DFT results

C5Ta4V (No. 166), +2% biaxial strain in the (0001) plane, other dimensions held
functional: DFT (PBE)
near-Fermi-level density of states (DOS, window half-width ≈ 0.2 eV): 0.415 states/eV per atom
E(ε) − E(0): 18.89 meV/atom
half-trace of the in-plane stress tensor (compression negative): 13.38 GPa

Br3Na2 (No. 167)
functional: DFT (PBEsol)
near-Fermi-level density of states (DOS, window half-width ≈ 0.2 eV): 0.786 states/eV per atom